Simulation summary

## wurtzite AlN in P6_3mc, Ge–C complex (GeAl–CN), charge -1, spin 1/2, about Cs symmetry, nucleus: N with 3 Al at 1.85 to 1.87 Å and 1 Ge at 2.02 Å, 2.02 Å from the atom with the most spin, mean of 2 alike
DD-PBE0 on HSE06 geometries results
remark: this charge is never the stable one
a_iso(¹⁴N): 70.3 MHz
axial part b of the ¹⁴N hyperfine interaction (A∥ = a_iso + 2b): 6.12 MHz
¹⁴N nuclear quadrupole coupling constant: 1.19 MHz
integrated spin magnetization in the atom's Voronoi volume: 0.142 electrons